DFT (LDA) predicts that a (11-20) slab of Al1 Cu2 Pt1 Sc4 in R-3m (slab thickness = 11.5 Å) has a density of states within about 0.2 eV of the Fermi level of 0.842 states/eV per atom.
HISS gives the (100) surface of LaNbPO in P4/nmm (8.0 Å film) a density of states within about 0.2 eV of the Fermi level of 0.395 states/eV per atom.